Simulation summary

| crystal | space group | system | functional | surface energy σ [J/m^2] |
|---|---|---|---|---|
| Y$_{7}$CdGa$_{16}$(211) | Amm2 | - | r2SCAN meta-GGA | 1.19 |
| Mo$_{2}$O$_{6}$Rb(010) surface | Cmmm | - | r2SCAN meta-GGA | 0.26 |
| Hf$_{2}$Ni$_{2}$AlSb(110) | I$\bar{4}$2d | no spin | r2SCAN meta-GGA | 2.08 |
| CrRu$_{11}$AlGe$_{11}$(10$\bar{1}$0) | P3 | - | r2SCAN meta-GGA | 1.85 |
| ZnBeSe$_{2}$(110) | Pmc2$_{1}$ | - | r2SCAN meta-GGA | 0.40 |
| KPb12MoS14 | P1 | (100) surface | r2SCAN+rVV10 | 0.44 |
| Pt8Zn | P-3m1 | (10-12) surface | r2SCAN meta-GGA | 1.70 |
| Fe$_{3}$Ni$_{5}$Si(103) | P4/mmm | - | r2SCAN meta-GGA | 2.27 |